ωB97X-D3(BJ) gives gaseous Si(CH2Ph)F3⁺ (doublet, cation of: (benzyl)trifluorosilane) a zero-point energy correction of 3.500 eV.
ωB97X-D3(BJ) predicts that gaseous MoCp2Cl2 (name: dichlorobis(cyclopentadienyl)molybdenum) has a zero-point energy correction of 4.792 eV.
ωB97X-D3(BJ) gives gaseous Te(CF3) (name: (trifluoromethyl)tellurium) a zero-point energy correction of 0.367 eV, a smallest harmonic wavenumber of 168 cm-1 and a highest harmonic frequency ω_max of 1168 cm-1.
ωB97X-D3(BJ) gives gaseous HfF4(thf)⁺ (doublet, in loosely held pieces, cation of: tetrafluoro(tetrahydrofuran)hafnium) a zero-point energy correction of 3.350 eV.
ωB97X-D3(BJ) predicts that gaseous IF2⁺ (singlet, cation of: iodine difluoride) has a zero-point energy correction of 0.107 eV.
ωB97X-D3(BJ) predicts that gaseous Ir(MeCp)(C2H4)2⁻ (doublet, anion of: bis(ethylene)(methylcyclopentadienyl)iridium) (remark: the ion is at best metastable) has a zero-point energy correction of 5.893 eV.
ωB97X-D3(BJ) gives gaseous InCl2(NH2)⁻ (doublet, anion of: amidodichloroindium) a zero-point energy correction of 0.710 eV, a smallest harmonic wavenumber of 76 cm-1 and a highest harmonic frequency ω_max of 3590 cm-1.
ωB97X-D3(BJ) gives gaseous TiF4(OMe2) (name: (dimethyl ether)tetrafluorotitanium) a zero-point energy correction of 2.521 eV.
ωB97X-D3(BJ) gives gaseous Ni(OMe)2⁻ (doublet, anion of: dimethoxonickel) a zero-point energy correction of 2.192 eV.
ωB97X-D3(BJ) gives gaseous TeH(SiMe3)⁻ (doublet, anion of: hydrido(trimethylsilyl)tellurium) (remark: the ion is at best metastable) a zero-point energy correction of 3.115 eV.
ωB97X-D3(BJ) gives gaseous NH2OH⁺ (doublet, cation of: hydroxylamine) a zero-point energy correction of 1.086 eV, a smallest harmonic wavenumber of 408 cm-1 and a highest harmonic frequency ω_max of 3644 cm-1.
ωB97X-D3(BJ) predicts that gaseous CH2I⁻ (singlet, anion of: iodomethyl radical) has a zero-point energy correction of 0.599 eV.
ωB97X-D3(BJ) predicts that gaseous ZrCl4(PMe3)⁻ (doublet, anion of: tetrachloro(trimethylphosphine)zirconium) has a zero-point energy correction of 3.247 eV.
ωB97X-D3(BJ) gives gaseous Ni(CO)3(NCMe)⁺ (doublet, cation of: (acetonitrile)tricarbonylnickel) a zero-point energy correction of 1.897 eV.
ωB97X-D3(BJ) gives gaseous Mo(NtBu)2 (name: bis(tert-butylimido)molybdenum) (remark: a ground state's spin is unsure) a zero-point energy correction of 6.923 eV.
ωB97X-D3(BJ) gives gaseous SnH3Cl⁺ (doublet, cation of: chlorotrihydridotin) a zero-point energy correction of 0.534 eV, a smallest harmonic wavenumber of 297 cm-1 and a highest harmonic frequency ω_max of 2116 cm-1.
ωB97X-D3(BJ) gives gaseous Ga(CH2SiMe3)Cl2⁻ (doublet, anion of: dichloro(trimethylsilylmethyl)gallium) a zero-point energy correction of 3.813 eV.
ωB97X-D3(BJ) gives gaseous La(iPrCp)2 (name: bis(isopropylcyclopentadienyl)lanthanum) a zero-point energy correction of 9.198 eV.
ωB97X-D3(BJ) predicts that gaseous Sn(NEtMe) (name: (ethylmethylamido)tin) has a zero-point energy correction of 3.008 eV.
ωB97X-D3(BJ) predicts that gaseous SiCpCl⁻ (doublet, rearranged, anion of: chloro(cyclopentadienyl)silicon) has a zero-point energy correction of 2.289 eV.
ωB97X-D3(BJ) predicts that gaseous PH2(iPr) (name: isopropylphosphine) has a zero-point energy correction of 3.063 eV.
ωB97X-D3(BJ) gives gaseous AsH2(iPr)⁺ (doublet, cation of: isopropylarsine) a zero-point energy correction of 2.988 eV.
ωB97X-D3(BJ) gives gaseous WOCl4(OH2) (name: aquatetrachlorooxotungsten) a zero-point energy correction of 0.934 eV.
ωB97X-D3(BJ) predicts that gaseous IrO2Br⁺ (doublet, cation of: bromodioxoiridium) has a zero-point energy correction of 0.192 eV.